hybrid DFT (HSE06) run on monoclinic HfO2, nitrogen atom occupying an oxygen lattice site next to a magnesium atom occupying a hafnium lattice site, charge 0, spin 1/2, on the O site with 3 Hf at a mean 2.08 Å, about C1 symmetry, nucleus: O with 3 Hf at 2.14 to 2.18 Å and 1 Mg at 2.29 Å, 2.67 Å from the atom with the most spin finished: ¹⁷O A-tensor eigenvalue of smallest magnitude = -3.87 MHz, ¹⁷O HFC principal value Aii (second largest in magnitude) = -3.97 MHz, principal component of A(¹⁷O) with the largest absolute value = -13.9 MHz, core-polarization contribution to the ¹⁷O isotropic hyperfine coupling constant = 2.50 MHz